Computed values

| crystal | system | functional | remark | result |
|---|---|---|---|---|
| interstitial B at the Σ5 (210)[001] symmetric tilt grain boundary in CsCl-type NiAl | 5.45 solute atoms per nm² | PBEsol + Landauer transport | the same calculation in r2SCAN missed its lab check on pure metals' clean boundaries; the solute changed the boundary's structure; may not be converged | specific resistance added to the clean boundary's 0.194 fΩ m²; specific resistance 0.977 fΩ m²; mean electron reflection probability 50.0 %; Landauer conductance per area 0.5114 ×10¹⁵ S/m² |
| interstitial C at the asymmetric 40.5° grain boundary (5 -14 3)/(-5 -13 6) (Σ23) in bcc Mo | site ranked 2 of 82 from the most stable by a learned potential, 0.66 solute atoms per nm² | LAK + Landauer transport | the same calculation in r2SCAN missed its lab check on pure metals' clean boundaries | specific resistance added to the clean boundary's 0.080 fΩ m²; specific resistance 1.06 fΩ m²; mean electron reflection probability (incident from the (5 -14 3) grain) 55.7 %; mean electron reflection probability (incident from the (-5 -13 6) grain) 54.9 %; Landauer conductance per area 0.5240 ×10¹⁵ S/m² |
| Al-site Cu in the Σ5 (310)/[001] symmetric tilt GB of RuAl with the CsCl structure | 1.18 solutes per nm² of boundary | PBEsol + Landauer transport | the same calculation in r2SCAN missed its lab check on pure metals' clean boundaries; may not be converged | specific resistance added to the clean boundary's 0.040 fΩ m²; specific resistance 2.29 fΩ m²; mean electron reflection probability 75.0 %; Landauer conductance per area 0.3277 ×10¹⁵ S/m² |
| S at the fcc Cu Σ13(431)[-111] STGB | dopant on Cu site, 1.02 dopant atoms/nm² | LAK + Landauer transport | the same calculation in r2SCAN missed its lab check on pure metals' clean boundaries; may not be converged | specific resistance added to the clean boundary's 0.138 fΩ m²; specific resistance 0.285 fΩ m²; mean electron reflection probability 24.7 %; Landauer conductance per area 0.8688 ×10¹⁵ S/m² |